Simulation summary

| Crystal | Functional | Remark | Reaction energy with each species adsorbed separately [eV] |
|---|---|---|---|
| CH2C(O)CHC(O)O* dissociation to CHC(O)CHC(O)O* + H* at the (100) surface of rhodium | optB88-vdW//rev-vdW-DF2 | not checked against measurements | 0.35 |